Computed values

Calculations on RuCo2Ni2Si10 (R3m) (+2.4% uniaxial strain along [0001], other dimensions held) with r2SCAN yield a calculated electronic band gap of 0.00 eV. With r2SCAN+rVV10, we obtain for PtSe5SF2 (P1) a calculated electronic band gap of 1.15 eV. With PBEsol+DMFT, we obtain for MgNi2TaO6 (R3) a calculated electronic band gap of 0.00 eV. Calculations on Nb10Pb7 (P-31m) ((0001) in-plane biaxial strain of -1.6%) with HSE06 yield a calculated electronic band gap of 0.00 eV. Calculations on BiS (P-3m1) ([1-100]–[0001] shear strain: +2.4%) with r2SCAN+D3(BJ) yield a calculated electronic band gap of 0.00 eV. With rVV10, we obtain for C2I4O2Pt2 (C2/c) ((010) in-plane biaxial strain of -0.8%) a calculated electronic band gap of 1.39 eV. Calculations on Ba2TcSe4 (I4/mmm) with LAK yield a calculated electronic band gap of 0.00 eV. Calculations on HfTiCSi (Pm) (+3% biaxial strain in the (100) plane) with LDA yield a calculated electronic band gap of 0.00 eV. With QSGW, we obtain for Zn2Sb2O7 (C2/m) a calculated electronic band gap of 5.11 eV. Calculations on Zr2IrGa3 (R-3m) with r2SCAN yield a calculated electronic band gap of 0.00 eV. With HSE06+D3(BJ), we obtain for AuAgBr5 (C2/m) ((100) in-plane biaxial strain of +0.8%) a calculated electronic band gap of 0.00 eV. With HSE06, we obtain for Na2AlNiO4 (P2/m) (remark: not the ground state) a calculated electronic band gap of 1.37 eV.